| Compound | Symmetry | Theory | Result |
|---|---|---|---|
| GaInSc4O | Cmcm, no. 63 | DFT (r2SCAN) | Ga 4s orbital occupancy per atom 1.3; band center ε_4s − E_F of occupied Ga states -6.35 eV; Ga 4p orbital occupancy per atom 2.8; band center ε_4p − E_F of occupied Ga states -1.73 eV; O 2p orbital occupancy per atom 4.9; band center ε_2p − E_F of occupied O states -6.85 eV |
| AlAu2Cu4 | I4/mmm, no. 139 | DFT (r2SCAN) | Cu 3d orbital occupancy per atom 9.8; band center ε_3d − E_F of occupied Cu states -2.91 eV; Au 5d orbital occupancy per atom 9.7; band center ε_5d − E_F of occupied Au states -5.29 eV; Al 3p orbital occupancy per atom 2.8; band center ε_3p − E_F of occupied Al states -4.27 eV |
| NiTeSe2 | R-3m, no. 166 | DFT (r2SCAN) | Se 4p orbital occupancy per atom 4.4; band center ε_4p − E_F of occupied Se states -3.61 eV |
| ScYB4 | P6/mmm, no. 191 | DFT (r2SCAN) | Y 4d orbital occupancy per atom 2.0; band center ε_4d − E_F of occupied Y states -2.84 eV; Sc 3d orbital occupancy per atom 1.8; band center ε_3d − E_F of occupied Sc states -2.57 eV; B 2p orbital occupancy per atom 2.5; band center ε_2p − E_F of occupied B states -3.27 eV |
| NpLa2N4 | Pbam, no. 55 | DFT (r2SCAN) | Np 5f orbital occupancy per atom 3.8; normalized first moment of the occupied Np 5f projected density of states about the VBM -1.13 eV; N 2p orbital occupancy per atom 3.8; normalized first moment of the occupied N 2p projected density of states about the VBM -2.04 eV |
| LaYFe2Ge4 | Pm | DFT (r2SCAN) | La 5d orbital occupancy per atom 2.3; band center ε_5d − E_F of occupied La states -2.68 eV; La 4f orbital occupancy per atom 0.2; band center ε_4f − E_F of occupied La states -1.75 eV; Y 4d orbital occupancy per atom 2.1; band center ε_4d − E_F of occupied Y states -2.58 eV |
| FeTi6Ge2 | P-62m, no. 189 | DFT (r2SCAN) | Ti 3d orbital occupancy per atom 2.9; band center ε_3d − E_F of occupied Ti states -1.42 eV; Fe 3d orbital occupancy per atom 7.0; band center ε_3d − E_F of occupied Fe states -1.94 eV; Ge 4s orbital occupancy per atom 1.4; band center ε_4s − E_F of occupied Ge states -9.05 eV |
| GaZn2Mg3 | Cmmm, no. 65 | DFT (r2SCAN) | Zn 3d orbital occupancy per atom 10; band center ε_3d − E_F of occupied Zn states -7.70 eV; Ga 4s orbital occupancy per atom 1.7; band center ε_4s − E_F of occupied Ga states -6.26 eV; Ga 4p orbital occupancy per atom 3.4; band center ε_4p − E_F of occupied Ga states -2.97 eV |
| Y2Rh5Ge2Bi | P4/mbm, no. 127 | DFT (r2SCAN) | Y 4d orbital occupancy per atom 2.0; band center ε_4d − E_F of occupied Y states -3.19 eV; Rh 4d orbital occupancy per atom 8.4; band center ε_4d − E_F of occupied Rh states -2.89 eV; Ge 4s orbital occupancy per atom 1.3; band center ε_4s − E_F of occupied Ge states -10.25 eV |
| CaNi5P3 | Cmcm | DFT (r2SCAN) | Ni 3d orbital occupancy per atom 8.9; band center ε_3d − E_F of occupied Ni states -2.53 eV; P 3p orbital occupancy per atom 4.0; band center ε_3p − E_F of occupied P states -5.15 eV |
| SnPuOSe2 | P4/nmm, no. 129 | r²SCAN+rVV10 | Sn 5p orbital occupancy per atom 1.5; band center ε_5p − E_F of occupied Sn states -3.75 eV; O 2p orbital occupancy per atom 4.7; band center ε_2p − E_F of occupied O states -4.80 eV; Se 4p orbital occupancy per atom 4.5; band center ε_4p − E_F of occupied Se states -3.06 eV |
| Sr3Pt7Sn2 | R-3m | DFT (r2SCAN) | Pt 5d orbital occupancy per atom 9.2; band center ε_5d − E_F of occupied Pt states -3.26 eV; Sn 5s orbital occupancy per atom 1.5; band center ε_5s − E_F of occupied Sn states -8.35 eV; Sn 5p orbital occupancy per atom 2.8; band center ε_5p − E_F of occupied Sn states -4.32 eV |
| WNiPt | Imm2 | DFT (r2SCAN) | W 5d orbital occupancy per atom 5.0; band center ε_5d − E_F of occupied W states -3.44 eV; Ni 3d orbital occupancy per atom 8.8; band center ε_3d − E_F of occupied Ni states -2.06 eV; Pt 5d orbital occupancy per atom 8.8; band center ε_5d − E_F of occupied Pt states -4.69 eV |
| Tl3Sc2SbSe6 | C2/m | r²SCAN+rVV10 | Tl 6s orbital occupancy per atom 1.9; normalized first moment of the occupied Tl 6s projected density of states about the VBM -5.25 eV; Tl 6p orbital occupancy per atom 1.0; Sc 3d orbital occupancy per atom 1.6; Sb 5s orbital occupancy per atom 1.9; normalized first moment of the occupied Sb 5s projected density of states about the VBM -8.65 eV |
| La2Cu3Ga5 | P-4m2 | DFT (r2SCAN) | La 5d orbital occupancy per atom 2.2; band center ε_5d − E_F of occupied La states -2.23 eV; La 4f orbital occupancy per atom 0.1; band center ε_4f − E_F of occupied La states -1.71 eV; Cu 3d orbital occupancy per atom 9.7; band center ε_3d − E_F of occupied Cu states -3.11 eV |
| Pu3Mn2N6 | I4/mmm, no. 139 | DFT (r2SCAN) | Mn 3d orbital occupancy per atom 5.1; band center ε_3d − E_F of occupied Mn states -3.72 eV; Pu 6d orbital occupancy per atom 1.5; band center ε_6d − E_F of occupied Pu states -3.83 eV; Pu 5f orbital occupancy per atom 5.1; band center ε_5f − E_F of occupied Pu states -1.31 eV |
| YRh3In2 | P-3m1 | DFT (r2SCAN) | Y 4d orbital occupancy per atom 2.1; band center ε_4d − E_F of occupied Y states -3.09 eV; Rh 4d orbital occupancy per atom 8.5; band center ε_4d − E_F of occupied Rh states -2.56 eV; In 5s orbital occupancy per atom 1.0; band center ε_5s − E_F of occupied In states -6.70 eV |
| GaNaRb2O3 | C2/m, no. 12 | DFT (r2SCAN) | Rb 4p orbital occupancy per atom 5.9; normalized first moment of the occupied Rb 4p projected density of states about the VBM -10.07 eV; Ga 4s orbital occupancy per atom 0.6; normalized first moment of the occupied Ga 4s projected density of states about the VBM -5.44 eV; Ga 4p orbital occupancy per atom 0.8; normalized first moment of the occupied Ga 4p projected density of states about the VBM -2.21 eV |
| alpha-TcCl3 | - | r²SCAN+rVV10 | Tc 4d orbital occupancy per atom 5.4; normalized first moment of the occupied Tc 4d projected density of states about the VBM -3.23 eV; Cl 3p orbital occupancy per atom 5.3; normalized first moment of the occupied Cl 3p projected density of states about the VBM -3.07 eV |
| MoO3 | P-1, no. 2 | DFT (r2SCAN) | Mo 4d orbital occupancy per atom 3.3; normalized first moment of the occupied Mo 4d projected density of states about the VBM -4.20 eV; O 2p orbital occupancy per atom 4.7; normalized first moment of the occupied O 2p projected density of states about the VBM -2.53 eV |
| Y3AgAl3Sn2 | P-62m | DFT (r2SCAN) | Y 4d orbital occupancy per atom 2.2; band center ε_4d − E_F of occupied Y states -2.37 eV; Ag 4d orbital occupancy per atom 9.7; band center ε_4d − E_F of occupied Ag states -6.10 eV; Al 3p orbital occupancy per atom 2.3; band center ε_3p − E_F of occupied Al states -3.36 eV |
| Cu7P12S9Br7 | P6_3mc, no. 186 | DFT (r2SCAN) | Cu 3d orbital occupancy per atom 9.7; normalized first moment of the occupied Cu 3d projected density of states about the VBM -1.86 eV; P 3p orbital occupancy per atom 3.2; S 3p orbital occupancy per atom 4.2; Br 4p orbital occupancy per atom 5.6; normalized first moment of the occupied Br 4p projected density of states about the VBM -2.76 eV |
| Sn2AlAg8 | P-1, no. 2 | DFT (r2SCAN) | Ag 4d orbital occupancy per atom 9.8; band center ε_4d − E_F of occupied Ag states -5.21 eV; Al 3p orbital occupancy per atom 2.5; band center ε_3p − E_F of occupied Al states -3.62 eV; Sn 5s orbital occupancy per atom 1.6; band center ε_5s − E_F of occupied Sn states -7.55 eV |
| MoLu2O6 | C2/c, no. 15 | DFT (r2SCAN) | O 2p orbital occupancy per atom 4.8; normalized first moment of the occupied O 2p projected density of states about the VBM -3.09 eV |